Q: What does r2SCAN meta-GGA give for a Ga atom (bonded to 4 O; 3.92 Å from the defect) at an O vacancy (charge 0; the missing O was bonded to 3 In and 1 Ga; nearest metals Ga at 1.4 Å, In at 1.9 Å, In at 2.2 Å, In at 2.6 Å and Ga at 3.4 Å) in InGaZnO4 with an amorphous structure (remark: such values missed their lab check; a learned potential made the glass)?
A: The quadrupole coupling C_Q of ⁷¹Ga is 23.0 MHz and the field-gradient asymmetry η is 0.85.

Task: estimate the r2SCAN meta-GGA result for a Ga atom (bonded to 4 O at 1.81 to 1.90 Å) (the lower in coupling of 2 such) in amorphous In-Ga-Zn oxide (In:Ga:Zn = 2:2:1) (defect-free, quenched sample 1) (remark: such values missed their lab check; a learned potential made the glass).
Answer: quadrupole coupling C_Q of ⁷¹Ga -16.2 MHz and field-gradient asymmetry η 0.08

Task: estimate the HSE06 on r2SCAN geometries result for a Ga atom (bonded to 4 O at 1.82 to 1.89 Å) (the highest in coupling of 3 such) in amorphous In-Ga-Zn oxide (In:Ga:Zn = 1:3:2) (defect-free, quenched sample 1) (remark: such values missed their lab check; a learned potential made the glass).
Answer: quadrupole coupling C_Q of ⁷¹Ga 23.1 MHz

Task: estimate the r2SCAN meta-GGA result for a Ga atom (bonded to 5 O at 1.88 to 2.03 Å) in amorphous In-Ga-Zn oxide (In:Ga:Zn = 1:4:1) (defect-free, quenched sample 1) (remark: such values missed their lab check; a learned potential made the glass).
Answer: quadrupole coupling C_Q of ⁷¹Ga -13.4 MHz and field-gradient asymmetry η 0.64

Q: What does r2SCAN with semicore states give for a Ga atom (bonded to 5 O at 1.84 to 2.06 Å) in amorphous oxide of Ga and Zn in the atomic ratio 1:1 (melt-quench model no. 1, without defects) (remark: such values missed their lab check; a learned potential made the glass)?
A: The quadrupole coupling C_Q of ⁷¹Ga is -11.9 MHz.

Task: estimate the LAK on r2SCAN geometries result for a Ga atom (bonded to 4 O at 1.82 to 1.88 Å) (the 3rd highest in coupling of 3 such) in amorphous Ga2O3 (defect-free, quenched sample 4) (remark: such values missed their lab check; a learned potential made the glass).
Answer: quadrupole coupling C_Q of ⁷¹Ga -14.9 MHz

Q: What does r2SCAN meta-GGA give for a Ga atom (bonded to 4 O; 3.34 Å from the defect) at an O vacancy (charge 0; the missing O was bonded to 1 In and 2 Ga; nearest metals In at 1.7 Å, Ga at 1.8 Å, Ga at 2.5 Å, Ga at 3.3 Å and In at 3.4 Å) in amorphous oxide of In and Ga in the atomic ratio 2:1 (remark: such values missed their lab check; a learned potential made the glass; includes a lasting rearrangement of the glass)?
A: The quadrupole coupling C_Q of ⁷¹Ga is 7.7 MHz and the field-gradient asymmetry η is 0.84.

Q: What does HSE06 on r2SCAN geometries give for a Ga atom (bonded to 4 O; 2.51 Å from the defect) at interstitial H (charge -1; as a hydroxyl; nearest metals Zn at 2.3 Å, Ga at 2.5 Å, Zn at 2.6 Å, In at 2.8 Å and Zn at 2.9 Å) in amorphous InGaZnO_x (In/Ga/Zn molar ratio 4/2/3) (remark: such values missed their lab check; a learned potential made the glass; it may ionize in a larger cell; metals trap two of the electrons, and in HSE06 such forms are almost never as stable as charge +1; includes a lasting rearrangement of the glass)?
A: The quadrupole coupling C_Q of ⁷¹Ga is 18.6 MHz.

Task: estimate the LAK on r2SCAN geometries result for a Ga atom (bonded to 4 O at 1.82 to 1.85 Å) in amorphous oxide of In and Ga in the atomic ratio 1:2 (melt-quench model no. 1, without defects) (remark: such values missed their lab check; a learned potential made the glass).
Answer: quadrupole coupling C_Q of ⁷¹Ga 19.8 MHz